- LaO3Tl in P3m1: DFT (r2SCAN) volumetric mass density 8.55 g cm⁻³, decomposition energy (negative if stable) 120 meV per atom, E_coh 5.06 eV/atom
- I2Na2SrTe in Pmmn: hybrid DFT (HSE06) computed minimum direct band gap 3.42 eV
- TaMnAl in Cmcm: DFT (r2SCAN) shear modulus 114 GPa, E 271 GPa
- ordered BeSn0.5Si0.5As2 in I-4: DFT (r2SCAN) ε∞ (r2SCAN) 10.60
- AgBa4F4Na3Te4 in P-42m: r²SCAN+rVV10 cell volume per atom 26.3 Å³ per atom
- F15Ge2Ti2 in P3, (0001) surface: r²SCAN+U+rVV10 (remark: perhaps lowered by a distortion) surface energy per unit area 0.18 J m-2
- SSe6 in C2: DFT (r2SCAN) magnetic moment 0.00 μ_B/atom
- Cr4K2O13 in P21/c, (110) surface, NSP calculation: DFT (r2SCAN) surface energy per unit area 0.19 J m-2